First-principles data

Task: estimate the SevenNet-0 (machine-learned potential) result for monoclinic GeSi$_{3}$O$_{8}$ [C2/m] ((001)-plane biaxial strain: -2.4%).
Answer: lowest optical-branch frequency at the BZ center (negative for an imaginary mode) 225.0 cm⁻¹

Task: estimate the MACE-MPA-0 (machine-learned potential) result for monoclinic Ru$_{2}$PtNi [C2/m].
Answer: lowest optical-branch frequency at the BZ center (negative for an imaginary mode) 90.81 cm⁻¹

Q: What does rev-vdW-DF2 give for hexagonal Ga$_{2}$SeS [P$\bar{6}$m2]?
A: The lowest optical-branch frequency at the BZ center (negative for an imaginary mode) is 18.62 cm⁻¹.

Task: estimate the PET-OMat-S (machine-learned potential) result for TiWRuCo [P4mm].
Answer: lowest optical-branch frequency at the BZ center (negative for an imaginary mode) 122.4 cm⁻¹

Task: estimate the AM05 result for CuAu-ordered Ga$_{2}$SbAs [P$\bar{4}$m2] ((110)-plane biaxial strain: +1.6%).
Answer: lowest optical-branch frequency at the BZ center (negative for an imaginary mode) 61.25 cm⁻¹

Q: What does PBEsol give for cubic Al$_{3}$GaN$_{4}$ [Pm$\bar{3}$m] (external pressure of 9 GPa)?
A: The lowest optical-branch frequency at the BZ center (negative for an imaginary mode) is 236.2 cm⁻¹.

Task: estimate the GFN1-xTB (tight binding) result for rock-salt TiN [Fm-3m] (-2% uniaxial strain along [001]).
Answer: lowest optical-branch frequency at the BZ center (negative for an imaginary mode) 271.8 cm⁻¹

Q: What does LDA give for SnSi2 [I-4m2] (+0.8% biaxial strain in the (110) plane)?
A: The lowest optical-branch frequency at the BZ center (negative for an imaginary mode) is 68.75 cm⁻¹.

Q: What does MACE-MPA-0 (machine-learned potential) give for chalcopyrite BeSnP$_{2}$?
A: The lowest optical-branch frequency at the BZ center (negative for an imaginary mode) is 106.7 cm⁻¹.

Q: What does PBE give for NiAs-type TiAs ((0001)-plane biaxial strain: +0.8%)?
A: The lowest optical-branch frequency at the BZ center (negative for an imaginary mode) is 184.2 cm⁻¹.

Q: What does SevenNet-l3i5+D3(BJ) (machine-learned potential) give for Al4TeSe2S [P3m1]?
A: The lowest optical-branch frequency at the BZ center (negative for an imaginary mode) is 17.28 cm⁻¹.

Q: What does PBEsol give for trigonal LiCaGaAs$_{2}$ [P3m1] ((0001)-plane biaxial strain: -3.6%)?
A: The lowest optical-branch frequency at the BZ center (negative for an imaginary mode) is 85.21 cm⁻¹.

Q: What does GFN1-xTB (tight binding) give for a two-dimensional crystal of PtSe$_{2}$ (biaxially strained in plane by +2%)?
A: The lowest optical-branch frequency at the BZ center (negative for an imaginary mode) is 145.4 cm⁻¹.

Task: estimate the PBE result for alpha-quartz SiO$_{2}$ [P3$_{1}$21].
Answer: lowest optical-branch frequency at the BZ center (negative for an imaginary mode) 114.4 cm⁻¹

Task: estimate the CHGNet 0.3.0 (machine-learned potential) result for trigonal Pb$_{3}$Hg$_{3}$Sb$_{2}$WO$_{14}$ [P321].
Answer: lowest optical-branch frequency at the BZ center (negative for an imaginary mode) -53.50 cm⁻¹

Q: What does SevenNet-l3i5 (machine-learned potential) give for ZnO [P42/mnm] (-1% uniaxial strain along [001])?
A: The lowest optical-branch frequency at the BZ center (negative for an imaginary mode) is 47.99 cm⁻¹.

Task: estimate the PBE+D3(BJ) result for Ga4TeSeS2 [P3m1, no. 156].
Answer: lowest optical-branch frequency at the BZ center (negative for an imaginary mode) 22.75 cm⁻¹

Q: What does PBEsol give for orthorhombic TaNbAl$_{6}$ [Cmmm] (-2.25% (010) biaxial strain, out-of-plane dimension fixed)?
A: The lowest optical-branch frequency at the BZ center (negative for an imaginary mode) is 152.2 cm⁻¹.

Task: estimate the PET-OMat-S+D3(BJ) (machine-learned potential) result for Mg2AsI [R3m, no. 160] (in the Mg2AsBr lattice).
Answer: lowest optical-branch frequency at the BZ center (negative for an imaginary mode) 42.85 cm⁻¹

Task: estimate the GFN1-xTB (tight binding) result for Ge3Sn [P-3m1] (+1.6% biaxial strain in the (0001) plane, other dimensions held).
Answer: lowest optical-branch frequency at the BZ center (negative for an imaginary mode) 32.68 cm⁻¹

Q: What does PBE give for tetragonal WMoO$_{6}$ [P4/mmm]?
A: The lowest optical-branch frequency at the BZ center (negative for an imaginary mode) is -408.2 cm⁻¹.

Q: What does r2SCAN give for fluorite-type Al2Cu [Fm-3m] (-2% biaxial strain in the (001) plane)?
A: The lowest optical-branch frequency at the BZ center (negative for an imaginary mode) is 271.0 cm⁻¹.

Task: estimate the PBE+D3(BJ) result for β-InSe ((0001)-plane biaxial strain: -3%).
Answer: lowest optical-branch frequency at the BZ center (negative for an imaginary mode) 19.44 cm⁻¹

Task: estimate the EAM (force field) result for orthorhombic WMo [Cmmm] (-1.6% axial strain in the [001] direction).
Answer: lowest optical-branch frequency at the BZ center (negative for an imaginary mode) 159.2 cm⁻¹